Computed values

Cs2SnHgBr6 (Fm-3m), Sb substituting for Sn, 1 in 4 | PBEsol (remark: doubtful: the k-mesh, or the interpolation on it, may be too coarse) | substitution energy E_sub: 0.51 eV
BiFeO3 (R-3), Sb substituting for Bi, 1 in 8 | vdW-DF-cx (remark: doubtful: it includes the strain energy of another functional's geometry) | substitution energy E_sub: -0.16 eV
IrGe2 (Fm-3m), Ga_{Ge} defect, 1 in 16 | HSE06 | substitution energy E_sub: -0.23 eV
La2Co5B4 (Fmmm), Pt_{Co} defect (site 1 of 3), 1 in 15 | HSE06 | substitution energy E_sub: -1.32 eV
MgZn6S7 (R3m), Cl_{S} defect (site 7 of 7), 1 in 21 | HSE06 (remark: doubtful: it includes the strain energy of another functional's geometry) | substitution energy E_sub: 2.04 eV
WZ InP, Sb_{P} defect, 1 in 18 | HSE06 (remark: doubtful: it includes the strain energy of another functional's geometry) | substitution energy E_sub: 0.59 eV
L12 MnNi3 (Pm-3m), Mo substituting for Ni, 1 in 24 | PBEsol (remark: doubtful) | substitution energy E_sub: 0.37 eV
MoFe2Al (Fm-3m), Pb substituting for Mo, 1 in 8 | r²SCAN (remark: not the ground state; doubtful: it includes the strain energy of another functional's geometry) | substitution energy E_sub: 1.69 eV
NbOBr2, vanadium at the niobium position in a sheet, 1 in 8 | PBEsol | substitution energy E_sub: 0.78 eV
Cd3HgTe4 (I-42m), Al_{Cd} defect (site 2 of 2), 1 in 15 | r²SCAN (remark: doubtful) | substitution energy E_sub: 0.70 eV
MgZr4InC2 (P-6m2), Sn_{In} defect, 1 in 4 | OFR2 (remark: doubtful: it includes the strain energy of another functional's geometry) | substitution energy E_sub: -0.45 eV
Ca3Cu2 (P4/mbm), Pt_{Cu} defect, 1 in 12 | r2SCAN-L (remark: doubtful: it includes the strain energy of another functional's geometry) | substitution energy E_sub: -2.11 eV
delafossite ScCuO2 (R-3m), Mo substituting for Sc, 1 in 7 | HSE06 (remark: doubtful: it includes the strain energy of another functional's geometry) | substitution energy E_sub: 5.30 eV
Sn2SSe3 (P3m1), In_{Sn} defect (site 1 of 4), 1 in 12 | PET-MAD-S 1.6 (machine-learned potential) (remark: doubtful: it includes the strain energy of another functional's geometry) | substitution energy E_sub: 0.24 eV
TiRu5Si4 (P4/mmm), Zn substituting for Si (site 2 of 2), 1 in 16 | PBEsol (remark: doubtful) | substitution energy E_sub: 0.82 eV
TaCuZn2 (P4mm), Hg substituting for Zn (next to 4 Ta and 8 Zn), 1 in 16 | PET-OMAD-S (machine-learned potential) | substitution energy E_sub: 0.56 eV
LaMn7O12 (Im-3), Sn_{Mn} defect (4-fold site), 1 in 14 | r²SCAN (remark: doubtful) | substitution energy E_sub: 2.04 eV
Ga4PAs3 (Pm), Te_{As} defect (site 5 of 6), 1 in 12 | MACE-MPA-0 (machine-learned potential) | substitution energy E_sub: 0.27 eV
MgPt5P (P4/mmm), Sb_{P} defect, 1 in 4 | SevenNet-0 (machine-learned potential) | substitution energy E_sub: 1.39 eV
VPt3S8 (P-3m1), Fe_{Pt} defect (site 1 of 2), 1 in 9 | rVV10 | substitution energy E_sub: 0.25 eV
NaAuTe (P63/mmc), Pb_{Au} defect, 1 in 8 | vdW-DF-cx (remark: doubtful: it includes the strain energy of another functional's geometry) | substitution energy E_sub: 0.69 eV
TlSbP2S6 (P21), Br_{S} defect (site 4 of 6), 1 in 24 | LDA (remark: doubtful: it includes the strain energy of another functional's geometry) | substitution energy E_sub: 0.62 eV
L10 VIr (P4/mmm), Zn substituting for Ir, 1 in 16 | r2SCAN+rVV10 | substitution energy E_sub: 0.71 eV
Zr2AgSe4 (I41/amd), Au_{Ag} defect, 1 in 4 | vdW-DF-C09 (remark: doubtful: it includes the strain energy of another functional's geometry) | substitution energy E_sub: 0.65 eV